DFT results

| formula | space group | case | functional | remark | result |
|---|---|---|---|---|---|
| ZnPS3 | P-1 | free-standing 2D crystal, 1 layer | HSE06+D3 | - | electron affinity 2.8 eV |
| HgPbO3(11-20) | R-3 | 11.6 Å film | r²SCAN | - | surface energy 0.8 J/m2 |
| WPt2Ni(100) | I4/mmm | 5.7 Å film | MGGAC | - | density of states within about 0.2 eV of the Fermi level 1.103 states/eV per atom |
| AsP | P2_1/m | free-standing 2D crystal, 1 layer | r2SCAN+D3(BJ) | - | cleavage energy 0.3 J/m2 |
| Si4C3Ge | Pmn21 | (100) surface, 8.0 Å film | r²SCAN | - | surface energy 1.5 J/m2 |
| YPt5Al2 | Fmmm | - | PBEsol | - | density of states within about 0.4 eV of the Fermi level 0.234 states/eV per atom |
| Ti2RuSi2 | - | (100) film, about 9 Å thick (on the ordered crystal's own axes) | HSE06 | - | density of states within about 0.2 eV of the Fermi level 0.413 states/eV per atom |
| Mo2WAl | P4/mmm | - | PBEsol | - | bulk modulus 232 GPa |
| Y2Sc4O9 | Cm | scandium-site titanium (site 3 of 4), 1 in 8 | HSE06 | - | lattice constant a 13.45 Å; lattice constant b 3.283 Å; lattice constant c 8.156 Å; mean distance from the doped site to its 6 nearest neighbours 2.100 Å; change in volume per atom -0.689 % |
| Ru2Co3 | Immm | - | PBEsol | without LO-TO splitting | highest zone-center phonon 259 cm-1 |
| LaScGa2 | P4/mmm | neutral La-on-Ga antisite, 32-atom cell | r²SCAN | - | density of states within about 0.4 eV of the Fermi level 0.669 states/eV per atom |
| La4SiAs2Se | P2/m | - | r²SCAN | - | lattice constant a 7.592 Å; lattice constant b 4.371 Å; lattice constant c 7.598 Å; β of the conventional cell 109.3 ° |
| IrCo5Al2 | Amm2 | neutral Al-on-Ir antisite, 32-atom cell | r²SCAN | - | density of states within about 0.4 eV of the Fermi level 0.842 states/eV per atom; spin polarisation near the Fermi level -63.62 %; net spin moment of the cell 31.31 μB; largest spin moment on one atom 1.727 μB |
| KHBr2 | P6_3/mmc | neutral missing hydrogen atom, 32-atom cell, from the pure elements | PBEsol | - | formation energy 1.3 eV |
| Sc2PAsO8 | Cmmm | - | HSE06 | - | calculated band gap 2.7 eV |
| La3Pd2Au3(110) | Cmcm | 7.7 Å film | r2SCAN-L | - | work function 3.1 eV |